compound & case & functional & remark & O 1s binding energy (referenced to the Fermi level, calibrated to one measured line) [eV] \\
\hline
clean Al(111) & O atom (bonded to 3 Al of the surface) of reacted NO (split into N (on Al) and O (on Al)), coverage 0.91 per nm² & RPBE ΔSCF on r2SCAN+rVV10 geometries & its lab check passed, but had no case like this; other products may be lower & 530.88 \\